Within PET-OMat-S (machine-learned potential), the (111) surface of cubic W-Ni compound W₃Ni (Pm-3m, no. 221) (film 8.9 angstroms in thickness) is found to have a surface energy per unit area of 2.71 J/m2.
The (001) surface of monoclinic Cu-Al compound CuAl₄ (C2/m, no. 12) (film 11.9 angstroms in thickness) was studied in EAM (force field), where its surface energy per unit area equals 0.97 J/m2.
Within GGA-PBE, the (001) surface of naquite (FeSi) (film 8.8 angstroms in thickness) (remark: doubtful: it includes the strain energy of another functional's geometry) is found to have a surface energy per unit area of 2.35 J/m2.
Within PBEsol+D3, the (10-10) surface of wurtzite ZnO (P6₃mc, no. 186) (film 11.4 angstroms in thickness) (remark: doubtful: it includes the strain energy of another functional's geometry) is found to have a surface energy per unit area of 1.40 J/m2.